Crystal & Symmetry & Theory & Remark & Energy of mixing ΔE$_{mix}$ (reference states: InSe and InS, both in space group R3m) [meV/atom] \\
\hline
ordered InSe$_{0.25}$S$_{0.75}$ & R3m & PBE+D3(BJ) & doubtful: the cell and its end members may not have kept one structure & 4.624 \\